When K3SbSc2Te6 (space group #12) is calculated with r2SCAN+rVV10, the electrons per atom (filled shells, K 3p) is 6.0, the band centre from the valence band top (filled shells, K 3p) is -14.03 eV, the electrons per atom (filled shells, Sc 3d) is 1.6, the band centre from the valence band top (filled shells, Sc 3d) is -1.85 eV, the electrons per atom (filled shells, Sb 5s) is 1.9 and the band centre from the valence band top (filled shells, Sb 5s) is -8.36 eV.
We ran r2SCAN on ordered ScMg0.25Zn0.75 (space group #123) and found that its electrons per atom (filled shells, Sc 3d) is 2.1, its band centre from the Fermi level (filled shells, Sc 3d) is -1.43 eV, its electrons per atom (filled shells, Zn 3d) is 9.9 and its band centre from the Fermi level (filled shells, Zn 3d) is -7.25 eV.
We ran r2SCAN+rVV10 on AgBa2CuSb2 (space group #187) and found that its electrons per atom (filled shells, Ba 5p) is 6.0, its band centre from the valence band top (filled shells, Ba 5p) is -14.10 eV, its electrons per atom (filled shells, Cu 3d) is 9.9, its band centre from the valence band top (filled shells, Cu 3d) is -2.99 eV, its electrons per atom (filled shells, Ag 4d) is 9.9 and its band centre from the valence band top (filled shells, Ag 4d) is -5.37 eV.
We ran r2SCAN on CrPd2Si3 (space group Pmc21) and found that its electrons per atom (filled shells, Cr 3d) is 5.5, its band centre from the Fermi level (filled shells, Cr 3d) is -2.33 eV, its electrons per atom (filled shells, Pd 4d) is 9.2, its band centre from the Fermi level (filled shells, Pd 4d) is -4.40 eV, its electrons per atom (filled shells, Si 3p) is 2.7 and its band centre from the Fermi level (filled shells, Si 3p) is -4.47 eV.